compound; symmetry; functional; remark; formation energy [eV/atom]
Pb4SSe2Te; C2/m; DFT-PBE; doubtful: it includes the strain energy of another functional's geometry; -0.50